Computed values

* α-cristobalite SiO2(101) surface with 4.9 single silanol groups per nm², band of the O-H stretch of OH bonded to Si (2 modes per cell) at the reacting site after the step O-Hf(C5H5)2Cl* + H2O → O-Hf(C5H5)2(OH)* + HCl (earlier: HfCp2Cl2 binds at O-H and loses Cl as HCl), 1.6 nm² cell: r2SCAN+rVV10 (remark: such values missed their lab check in r2SCAN+rVV10; the product may have lower forms) harmonic vibrational frequency (intensity-weighted average) 3814 cm-1, Morse-corrected vibrational frequency 3628 cm-1, harmonic wavenumber after deuteration (H → D) 2777 cm-1